Calculated properties

Task: estimate the DFT-PBEsol result for Al6As5Sb in Cm.
Answer: formation energy -0.13 eV per atom

Q: What does DFT-PBEsol give for Al3As6Ga4P in R3m?
A: The formation energy is -0.38 eV per atom.

Task: estimate the DFT (LDA) result for Al5Ga2P4Sb3 in R3m (remark: doubtful: it includes the strain energy of another functional's geometry).
Answer: formation energy -0.33 eV per atom

Q: What does r2SCAN+D3(BJ) give for F7KLuY in Amm2?
A: The formation energy is -4.17 eV per atom.

Task: estimate the r2SCAN+rVV10 result for AuCoO2 in P6_3/mmc (remark: doubtful: it includes the strain energy of another functional's geometry).
Answer: formation energy -1.00 eV per atom

Task: estimate the RPA@r2SCAN result for CuGa2Pt2 in P-3m1.
Answer: formation energy -0.49 eV per atom

Task: estimate the MS0 result for Ag2Ca3 in Immm.
Answer: formation energy -0.26 eV per atom

When NiS (P63/mmc) is measured, the formation enthalpy is -92.8 kJ/mol (NiAs type, 298 K).
Q: What does DFT (LDA) give for alpha-nickel(II) sulfide?
A: The formation energy is -0.48 eV per atom.

Task: estimate the SevenNet-l3i5 (machine-learned potential) result for SnPbCd2SeTe3 in Pm.
Answer: formation energy -0.38 eV per atom

Task: estimate the DFT-PBEsol result for BaSc2Zn2 in Cmmm.
Answer: formation energy -0.08 eV per atom

Task: estimate the vdW-DF2 result for ZnCd3S2Se2 in Cm.
Answer: formation energy -0.71 eV per atom

Q: What does DFT-PBEsol give for Cs2Mg2Au2SeS3 in Cm?
A: The formation energy is -1.03 eV per atom.

Q: What does SevenNet-0+D3(BJ) (machine-learned potential) give for AgBaSb in P6_3/mmc?
A: The formation energy is -0.78 eV per atom.

Task: estimate the DFT-r2SCAN result for IrSrZn2 in R3m.
Answer: formation energy -0.34 eV per atom

Task: estimate the DFT-HSE06 result for BiRhTi in F-43m (remark: doubtful: it includes the strain energy of another functional's geometry).
Answer: formation energy -0.73 eV per atom

Task: estimate the rSCAN result for AgS2Y in Pmm2 (remark: doubtful: it includes the strain energy of another functional's geometry).
Answer: formation energy -1.47 eV per atom

Q: What does DFT-HSE06 give for Y2Ir2Cd in Immm?
A: The formation energy is -0.79 eV per atom.

Q: What does rev-vdW-DF2 give for SSe3WZr in P3m1?
A: The formation energy is -0.90 eV per atom.

Q: What does AM05 give for Pb3CdS4 in C2/m (remark: doubtful: it includes the strain energy of another functional's geometry)?
A: The formation energy is -0.47 eV per atom.

Q: What does DFT (LDA) give for In2S3Sb2Se3 in R3m (remark: doubtful: it includes the strain energy of another functional's geometry)?
A: The formation energy is -0.41 eV per atom.

Q: What does DFT-r2SCAN give for La2SSe3 in Imm2?
A: The formation energy is -1.98 eV per atom.

Q: What does DFT-PBEsol give for CaAu2GaGe in I4mm?
A: The formation energy is -0.52 eV per atom.

Task: estimate the DFT-PBEsol result for HgS3SeZn3 in Pm.
Answer: formation energy -0.61 eV per atom

Task: estimate the DFT-HSE06 result for NPSr2 in Cm.
Answer: formation energy -0.55 eV per atom

Task: estimate the r2SCAN+SOC result for GeAs4STe6 in P-3m1 (remark: doubtful: it includes the strain energy of another functional's geometry).
Answer: formation energy 0.01 eV per atom

Q: What does DFT-r2SCAN give for Hf4GaC2Se in P-6m2?
A: The formation energy is -1.09 eV per atom.

Q: What does DFT-HSE06 give for Au5Mo in Cmmm (remark: not the ground state)?
A: The formation energy is 0.23 eV per atom.

Q: What does WC give for BaCaS3Sr in C2/m (remark: doubtful: it includes the strain energy of another functional's geometry)?
A: The formation energy is -2.15 eV per atom.

Q: What does WC give for CaCuSn in P4/nmm (remark: doubtful: it includes the strain energy of another functional's geometry)?
A: The formation energy is -0.47 eV per atom.

Q: What does DFT-PBEsol give for FrScSe2 in P6_3/mmc?
A: The formation energy is -1.55 eV per atom.

Q: What does vdW-DF give for Hf5ZrO3 in P31m?
A: The formation energy is -1.81 eV per atom.

Q: What does SG4 give for AgGaHg2Te4 in I-42m?
A: The formation energy is -0.15 eV per atom.